First-principles data

DFT (r2SCAN) predicts that an O atom (bonded to 1 Ga and 2 Zn; 2.60 Å from the defect) at an O vacancy holding two H (charge +2; as one H on metal and a hydroxyl; the missing O was bonded to 1 In, 1 Ga and 2 Zn; nearest metals Ga at 1.9 Å, Zn at 2.0 Å, Zn at 2.2 Å, In at 3.1 Å and Ga at 3.5 Å) in amorphous indium gallium zinc oxide with an atomic ratio of In:Ga:Zn = 1:3:6 (remark: such values missed their lab check; a learned potential made the glass; the sign means little, as η is near 1) has a NQCC C_Q for ¹⁷O of 2.86 MHz and a η (EFG) of 0.97. LAK on r2SCAN geometries gives an O atom (bonded to 2 In and 2 Zn; 2.85 Å from the defect) at an O vacancy (charge +2; the missing O was bonded to 1 In, 1 Ga and 2 Zn; nearest metals In at 2.2 Å, Ga at 2.4 Å, Zn at 2.4 Å, Zn at 2.5 Å and In at 3.6 Å) in amorphous InGaZnO4 (cooled at 270 K/ps) (remark: such values missed their lab check; a learned potential made the glass) a NQCC C_Q for ¹⁷O of -1.96 MHz. DFT (r2SCAN) gives an O atom (bonded to 3 Ga and 1 Zn at 1.90 to 2.16 Å) in amorphous Ga-Zn oxide (Ga:Zn = 2:1) (defect-free, quenched sample 2) (remark: such values missed their lab check; a learned potential made the glass) a NQCC C_Q for ¹⁷O of -1.90 MHz and a η (EFG) of 0.88. HSE06 on r2SCAN geometries predicts that an O atom (bonded to 4 In at 2.11 to 2.63 Å) in amorphous indium gallium zinc oxide with an atomic ratio of In:Ga:Zn = 4:1:1 (defect-free quenched configuration #4) (remark: such values missed their lab check; a learned potential made the glass) has a NQCC C_Q for ¹⁷O of -3.50 MHz.